First-principles data

gas-phase reaction [ZnI2]2 → 2 ZnI2; ωB97M(2)//PBE0-D3(BJ) (remark: not checked against measurements); enthalpy change of dissociation at 298 K: 77.3 kJ mol⁻¹
the gas-phase reaction [Hf(SMe)4]2 → 2 Hf(SMe)4; r2SCAN-D4//PBE0-D3(BJ) (remark: not checked against measurements); enthalpy change of dissociation at 298 K: 158.8 kJ mol⁻¹
gas-phase reaction Sc2Br6 → 2 ScBr3; r2SCAN-D4//PBE0-D3(BJ) (remark: not checked against measurements); ΔHd at 298 K (dissociation): 186.5 kJ mol⁻¹
gas-phase reaction [V(NHMe)4]2 → 2 V(NHMe)4; ωB97M-V//PBE0-D3(BJ) (remark: not checked against measurements; spin-contaminated; a ground state's spin is unsure); enthalpy change of dissociation at 298 K: 74.7 kJ mol⁻¹; ΔG_rxn at 298 K and 1 bar: 4 kJ mol⁻¹; ΔG_rxn at 500 K and 1 bar: -44 kJ mol⁻¹; ΔG_rxn at 700 K and 1 bar: -91 kJ mol⁻¹
the gas-phase reaction [ZnMe(SH)]2 → 2 ZnMe(SH); r2SCAN-D4//PBE0-D3(BJ) (remark: not checked against measurements); enthalpy change of dissociation at 298 K: 79.6 kJ mol⁻¹
gas-phase reaction [Zn(OEt)2]2 → 2 Zn(OEt)2; ωB97M(2)//PBE0-D3(BJ) (remark: not checked against measurements); enthalpy change of dissociation at 298 K: 173.1 kJ mol⁻¹
the gas-phase reaction [Y(NCO)3]2 → 2 Y(NCO)3; CCSD(T)//PBE0-D3(BJ) (remark: not checked against measurements; the dimer is a loose pair); enthalpy change of dissociation at 298 K: 253.9 kJ mol⁻¹
gas-phase reaction [Al(NEtMe)3]2 → 2 Al(NEtMe)3; ωB97M-V//PBE0-D3(BJ) (remark: not checked against measurements); enthalpy change of dissociation at 298 K: 214.7 kJ mol⁻¹; ΔG_rxn at 298 K and 1 bar: 138 kJ mol⁻¹; ΔG_rxn at 500 K and 1 bar: 87 kJ mol⁻¹; ΔG_rxn at 700 K and 1 bar: 38 kJ mol⁻¹
gas-phase reaction [Mo(OEt)4]2 → 2 Mo(OEt)4; ωB97M(2)//PBE0-D3(BJ) (remark: not checked against measurements; a ground state's spin is unsure); enthalpy change of dissociation at 298 K: 208.8 kJ mol⁻¹
gas-phase reaction [Cu(Me-amd)]2 → 2 Cu(Me-amd), Me-amd: N,N'-dimethylacetamidinato; ωB97M-V//PBE0-D3(BJ) (remark: not checked against measurements; unsure, as CCSD(T) disagrees); enthalpy change of dissociation at 298 K: 397.0 kJ mol⁻¹; ΔG_rxn at 298 K and 1 bar: 327 kJ mol⁻¹; ΔG_rxn at 500 K and 1 bar: 280 kJ mol⁻¹; ΔG_rxn at 700 K and 1 bar: 233 kJ mol⁻¹
gas-phase reaction [AlMe2(vinyl)]2 → 2 AlMe2(vinyl); CCSD(T)//PBE0-D3(BJ) (remark: not checked against measurements); enthalpy change of dissociation at 298 K: 112.6 kJ mol⁻¹
the gas-phase reaction [Re(CO)5]2 → 2 Re(CO)5; PBE0-D3(BJ) (remark: not checked against measurements; the dimer is a loose pair); enthalpy change of dissociation at 298 K: 237.9 kJ mol⁻¹; reaction entropy at 298 K and 1 bar: 215 J/(mol K)
the gas-phase reaction [Zn(SiMe3)2]2 → 2 Zn(SiMe3)2; ωB97M(2)//PBE0-D3(BJ) (remark: not checked against measurements; the dimer is a loose pair); enthalpy change of dissociation at 298 K: 71.0 kJ mol⁻¹
gas-phase reaction [GaCl2Br]2 → 2 GaCl2Br; r2SCAN-D4//PBE0-D3(BJ); enthalpy change of dissociation at 298 K: 94.4 kJ mol⁻¹
gas-phase reaction [InH2Et]2 → 2 InH2Et; ωB97M(2)//PBE0-D3(BJ) (remark: not checked against measurements); enthalpy change of dissociation at 298 K: 105.0 kJ mol⁻¹
the gas-phase reaction [LuF3]2 → 2 LuF3; CCSD(T)//PBE0-D3(BJ) (remark: not checked against measurements); enthalpy change of dissociation at 298 K: 277.1 kJ mol⁻¹
gas-phase reaction [LaBr3]2 → 2 LaBr3; r2SCAN-D4//PBE0-D3(BJ) (remark: not checked against measurements); enthalpy change of dissociation at 298 K: 182.5 kJ mol⁻¹
gas-phase reaction [ZnCl(NMe2)]2 → 2 ZnCl(NMe2); r2SCAN-D4//PBE0-D3(BJ) (remark: not checked against measurements); enthalpy change of dissociation at 298 K: 173.2 kJ mol⁻¹
gas-phase reaction [Mg(acac)2]2 → 2 Mg(acac)2, acac: acetylacetonato; r2SCAN-D4//PBE0-D3(BJ) (remark: not checked against measurements); enthalpy change of dissociation at 298 K: 127.2 kJ mol⁻¹
gas-phase reaction [LuH3]2 → 2 LuH3; PBE0-D3(BJ) (remark: not checked against measurements); enthalpy change of dissociation at 298 K: 268.2 kJ mol⁻¹; reaction entropy at 298 K and 1 bar: 192 J/(mol K)
gas-phase reaction [Li(NH2)]2 → 2 Li(NH2); CCSD(T)//PBE0-D3(BJ) (remark: not checked against measurements); enthalpy change of dissociation at 298 K: 254.2 kJ mol⁻¹
gas-phase reaction [Ga(OSiMe3)3]2 → 2 Ga(OSiMe3)3; ωB97M(2)//PBE0-D3(BJ) (remark: not checked against measurements); enthalpy change of dissociation at 298 K: 234.2 kJ mol⁻¹
the gas-phase reaction [BMe2Et]2 → 2 BMe2Et; CCSD(T)//PBE0-D3(BJ) (remark: not checked against measurements; the dimer is a loose pair); enthalpy change of dissociation at 298 K: 11.4 kJ mol⁻¹
gas-phase reaction Mo3F15 → 3 MoF5; r2SCAN-D4//PBE0-D3(BJ) (remark: not checked against measurements; a ground state's spin is unsure); ΔHd at 298 K (dissociation): 235.9 kJ mol⁻¹
gas-phase reaction [Ca(NEt2)2]2 → 2 Ca(NEt2)2; ωB97M(2)//PBE0-D3(BJ) (remark: not checked against measurements); enthalpy change of dissociation at 298 K: 235.1 kJ mol⁻¹
the gas-phase reaction Ru2Cl8 → 2 RuCl4; r2SCAN+rVV10//PBE0-D3(BJ) (remark: not checked against measurements; a ground state's spin is unsure); ΔHd at 298 K (dissociation): 117.8 kJ mol⁻¹
gas-phase reaction [CdCl2]2 → 2 CdCl2; r2SCAN-D4//PBE0-D3(BJ) (remark: not checked against measurements); enthalpy change of dissociation at 298 K: 93.6 kJ mol⁻¹
the gas-phase reaction [Ag(iPr-fmd)]2 → 2 Ag(iPr-fmd), iPr-fmd: N,N'-diisopropylformamidinato; ωB97M(2)//PBE0-D3(BJ) (remark: not checked against measurements); enthalpy change of dissociation at 298 K: 366.5 kJ mol⁻¹
gas-phase reaction [Ca(OiPr)2]2 → 2 Ca(OiPr)2; PBE0-D3(BJ) (remark: not checked against measurements); enthalpy change of dissociation at 298 K: 249.7 kJ mol⁻¹; reaction entropy at 298 K and 1 bar: 241 J/(mol K)
the gas-phase reaction [Zn(iPr)2]2 → 2 Zn(iPr)2; PBE0-D3(BJ) (remark: not checked against measurements; the dimer is a loose pair); enthalpy change of dissociation at 298 K: 30.8 kJ mol⁻¹; reaction entropy at 298 K and 1 bar: 190 J/(mol K)
the gas-phase reaction [Hf(SH)4]2 → 2 Hf(SH)4; ωB97M-V//PBE0-D3(BJ) (remark: not checked against measurements); enthalpy change of dissociation at 298 K: 142.3 kJ mol⁻¹; ΔG_rxn at 298 K and 1 bar: 75 kJ mol⁻¹; ΔG_rxn at 500 K and 1 bar: 30 kJ mol⁻¹; ΔG_rxn at 700 K and 1 bar: -15 kJ mol⁻¹
gas-phase reaction [BMe2(OiPr)]2 → 2 BMe2(OiPr); PBE0-D3(BJ) (remark: not checked against measurements; the dimer is a loose pair); enthalpy change of dissociation at 298 K: 17.7 kJ mol⁻¹; reaction entropy at 298 K and 1 bar: 180 J/(mol K)